DFT results

| Formula | Symmetry | System | Method | Remark | Result |
|---|---|---|---|---|---|
| C3HfTaV(110) slab | I4mm | 6.6 Å thick layer | r²SCAN+D3(BJ) | - | E_surf 1.79 J m⁻² |
| orthorhombic GeMgN2 | Pna2_1 | Co_{Ge} center, site fraction 1/8 | HSE | - | a 5.508 Å; unit cell dimension b 6.592 Å; unit-cell edge length c 5.166 Å; average distance from the dopant site to its 4 nearest neighbors 1.880 Å; per-atom volume change ΔV/V0 0.217 % |
| Al5AsSb4 | Imm2 | - | MS-PBEl | - | hole conductivity effective mass (directional harmonic mean) 0.325 m_0 |
| Mg2AuAg | P4/mmm | Cd substituting for Mg, 1 in 16 | r²SCAN-L | doubtful: it includes the strain energy of another functional's geometry | ΔE_sub 0.46 eV |
| LiH2OCl | Pmma | N substituting for O, 1 in 8 | BLYP | - | total spin magnetic moment of the cell 1 μ_B; largest local magnetic moment (spin contribution) 0.588 μ_B |
| InScYZn | P4_2/mmc | - | HISS | - | incompressibility 70 GPa |
| ReSeTe | F-43m | (001) surface, 15.3 Å film | HSE03+SOC | - | computed bandgap energy 0.00 eV |
| Fe4NiInGa | Cm | - | PBEsol+DMFT | - | max. long-lived d moment (PM state) 2.077 μ_B; maximum instantaneous local moment of a d shell 2.474 μ_B |